* cubic yttrium dihydride (111) contact to rhombohedral Bi₂GeTe₄(0001), lattice match 2: r2SCAN+rVV10 with HSE06 band edges (remark: this method failed a lab check: a barrier's change between two metals on one substrate) p-type Schottky barrier height 0.746 eV
* I4/mcm Zr2Ni(101) on Fm-3m PbSe(110): r2SCAN+rVV10 with HSE06 band edges (remark: this method failed a lab check: a barrier's change between two metals on one substrate) p-type Schottky barrier height 0.558 eV
* amorphous hafnium silicate–hafnium interface: r2SCAN with HSE06 band edges (remark: a learned potential made the glass; doubtful) p-type Schottky barrier height 4.94 eV
* amorphous Nb₂Ti₂O₉/4H-SiC: r2SCAN with hybrid band edges (remark: a learned potential made the glass) hole injection barrier 2.16 eV
* amorphous alumina–VZr interface: r2SCAN with HSE06 band edges (remark: a learned potential made the glass; doubtful) p-type Schottky barrier height 4.65 eV
* Rh3Si on amorphous HfO2: r2SCAN with HSE06 band edges (remark: a learned potential made the glass; doubtful) p-type Schottky barrier height 3.33 eV
* amorphous hafnium silicate–TlZr interface: r2SCAN with HSE06 band edges (remark: a learned potential made the glass; doubtful) p-type Schottky barrier height 4.78 eV
* cubic lanthanum monotelluride (100) contact to cubic cesium lead chloride (100): r2SCAN+rVV10 with HSE06 band edges (remark: this method failed a lab check: a barrier's change between two metals on one substrate) p-type Schottky barrier height 1.86 eV
* hexagonal rhenium(101̄0) contact to orthorhombic palladium diselenide (001): r2SCAN+rVV10 with HSE06 band edges (remark: this method failed a lab check: a barrier's change between two metals on one substrate) p-type Schottky barrier height 0.340 eV
* amorphous Al2Ba2O5 on GaN: r2SCAN with hybrid band edges (remark: a learned potential made the glass) hole injection barrier 0.697 eV
* amorphous hafnium oxide–Al₃Sn interface: r2SCAN with HSE06 band edges (remark: a learned potential made the glass; doubtful) p-type Schottky barrier height 4.25 eV
* amorphous alumina–TlSi interface: r2SCAN with HSE06 band edges (remark: a learned potential made the glass; doubtful) p-type Schottky barrier height 4.27 eV
* amorphous SiO₁.₂₂N₀.₅₂/4H-SiC: r2SCAN with hybrid band edges (remark: a learned potential made the glass) hole injection barrier 0.978 eV
* amorphous alumina–Sn₃Zn interface: r2SCAN with HSE06 band edges (remark: a learned potential made the glass; doubtful) p-type Schottky barrier height 4.28 eV
* amorphous alumina–rhenium interface: r2SCAN with HSE06 band edges (remark: a learned potential made the glass; doubtful) p-type Schottky barrier height 4.01 eV
* amorphous Hf0.6Tb0.4O1.8 on 4H-SiC: r2SCAN with hybrid band edges (remark: a learned potential made the glass; 4f levels left out) hole injection barrier 2.29 eV
* amorphous zirconia–Ir₃Rh interface: r2SCAN with HSE06 band edges (remark: a learned potential made the glass; doubtful) p-type Schottky barrier height 3.17 eV
* amorphous Al₀.₆Si₀.₄O₁.₂₄N₀.₃₁/gallium nitride: r2SCAN with hybrid band edges (remark: a learned potential made the glass) hole injection barrier 0.547 eV
* amorphous hafnium oxide–V₃Hf interface: r2SCAN with HSE06 band edges (remark: a learned potential made the glass; doubtful) p-type Schottky barrier height 4.34 eV
* tantalum nitride (101̄0) [P6̄2m] contact to orthorhombic barium zinc fluoride (110): r2SCAN+rVV10 with HSE06 band edges (remark: this method failed a lab check: a barrier's change between two metals on one substrate) p-type Schottky barrier height 6.29 eV
* amorphous alumina–Pb₃Os interface: r2SCAN with HSE06 band edges (remark: a learned potential made the glass; doubtful) p-type Schottky barrier height 4.18 eV
* amorphous Zr₀.₈Ca₀.₂O₁.₈/gallium nitride: r2SCAN with hybrid band edges (remark: a learned potential made the glass) hole injection barrier 1.14 eV
* amorphous alumina–CoV interface: r2SCAN with HSE06 band edges (remark: a learned potential made the glass; doubtful) p-type Schottky barrier height 4.39 eV
* amorphous alumina–triniobium aluminide interface: r2SCAN with HSE06 band edges (remark: a learned potential made the glass; doubtful) p-type Schottky barrier height 4.45 eV
* Pt3Tc on amorphous ZrO2: r2SCAN with HSE06 band edges (remark: a learned potential made the glass; doubtful) p-type Schottky barrier height 3.10 eV
* amorphous zirconia–hafnium interface: r2SCAN with HSE06 band edges (remark: a learned potential made the glass; doubtful) p-type Schottky barrier height 4.18 eV
* amorphous alumina–Ti₃Tc interface: r2SCAN with HSE06 band edges (remark: a learned potential made the glass; doubtful) p-type Schottky barrier height 4.60 eV
* amorphous silica–Pt₃Ta interface: r2SCAN with HSE06 band edges (remark: a learned potential made the glass; doubtful) p-type Schottky barrier height 4.46 eV
* amorphous alumina–Ru₃Pt interface: r2SCAN with HSE06 band edges (remark: a learned potential made the glass; doubtful) p-type Schottky barrier height 3.49 eV
* amorphous silica–Au₃W interface: r2SCAN with HSE06 band edges (remark: a learned potential made the glass; doubtful) p-type Schottky barrier height 4.45 eV
* amorphous zirconia–AgCa interface: r2SCAN with HSE06 band edges (remark: a learned potential made the glass; doubtful) p-type Schottky barrier height 4.34 eV
* amorphous alumina–Ta₃Ru interface: r2SCAN with HSE06 band edges (remark: a learned potential made the glass; doubtful) p-type Schottky barrier height 4.47 eV